Simulation summary

When the etch step (*O)3Si(OSi(CH3)3) + HF(g) + HF(g) → (*O)2SiF(OSi(CH3)3) + *OH + HF(g) (HF breaking the Si-O back bond, with a second HF as the proton's relay) on amorphous SiO2 with 2.1 OSiMe3 and 2.1 OH per nm² (at the Si that starts bonded to O at 1.60, O at 1.60, O at 1.66 and O at 1.66 Å, whose 1.66 Å bond breaks, 1.45 nm² cell) is calculated with HSE06-D3(BJ)//r2SCAN+rVV10 with a CCSD(T) cluster correction (remark: not checked against measurements; a better way to the gas may need less; one patch of a glass that a learned potential made; one site of one small amorphous model; the reference surface relaxed to a lower form), the desorption energy E<sub>des</sub> of the volatile product is 0.49 eV.
We ran HSE06-D3(BJ)//r2SCAN+rVV10 on the etch step (*Si)2SnF2 → the surface without it + SnF2(g) (SnF2 leaving; once the site has reacted with 1 F2; Sn in place of the reacting Si atom) on Si(100)-(2×1), with one F on each dimer atom (1.18 nm² cell) (remark: r2SCAN+rVV10 missed its lab check on desorption; the product is barely a minimum) and found that its desorption energy E<sub>des</sub> of the volatile product is 0.82 eV.
When the etch step (*C)3Si• + ClF3(g) → (*C)3SiF + ClF2(g) (the dangling bond taking F from ClF3) on 4H-SiC(0001):H (1 H per top Si) (0.98 nm² supercell) is calculated with HSE06-D3(BJ)//r2SCAN+rVV10 with a CCSD(T) cluster correction (remark: not checked against measurements; a state is metallic, and so sensitive to the k-mesh; a structure isn't fully relaxed; its electronic state is in doubt; on the hexagonally stacked one of this polytype's two terraces), the desorption energy E<sub>des</sub> of the volatile product is 0.07 eV.